formula, space group, functional, result
intermetallic Sc3Mg2Zr2, "Cmmm, no. 65", DFT-r2SCAN, nearest-neighbour Zr–Zr distance 2.75 Å; nearest-neighbour Mg–Mg distance 3.12 Å; nearest-neighbour Sc–Sc distance 3.14 Å
intermetallic Ba8IrPt2Ag, "P2/m, no. 10", DFT-r2SCAN, Ba–Ir nearest-neighbor distance 3.06 Å; Ba–Pt nearest-neighbor distance 3.12 Å; Ba–Ag nearest-neighbor distance 3.32 Å
Sr2NiZn2As3 (strontium nickel zinc arsenide), "P6_3/mmc, no. 194", DFT-r2SCAN, Ni–As nearest-neighbor distance 2.40 Å; Zn–As nearest-neighbor distance 2.51 Å; Sr–As nearest-neighbor distance 3.13 Å
Ce5Ru19P12 (cerium ruthenium phosphide), "P-62m, no. 189", DFT-r2SCAN, Ru–P nearest-neighbor distance 2.26 Å; Ce–P nearest-neighbor distance 2.99 Å
La4IrSi (lanthanum iridium silicide), "P2_1/m, no. 11", DFT-r2SCAN, La–Ir nearest-neighbor distance 2.83 Å; La–Si nearest-neighbor distance 3.12 Å
SrLu2Se4 (strontium lutetium selenide), "Pnma, no. 62", r2SCAN+rVV10, Lu–Se nearest-neighbor distance 2.75 Å; Sr–Se nearest-neighbor distance 3.17 Å
intermetallic IrGa, "C2/m, no. 12", DFT-r2SCAN, Ir–Ga nearest-neighbor distance 2.56 Å
Y3Ni19B10 (yttrium nickel boride), "C2/m, no. 12", DFT-r2SCAN, nearest-neighbour B–B distance 1.80 Å; Ni–B nearest-neighbor distance 2.02 Å; Y–Ni nearest-neighbor distance 2.76 Å; Y–B nearest-neighbor distance 2.77 Å